Co (P6_3/mmc), cleavage fracture along a (0001) sheet of H_i defects, 6.37 H per nm² or 1 per 3 primitive cells of the plane, neutral cell, cut between atomic planes 1.98 Å apart
functional: DFT (PBEsol)
largest local moment μ_max for a cleavage gap opened by 2.2 Å without relaxation: 1.75 μB
maximum local magnetic moment at large rigid separation: 1.76 μB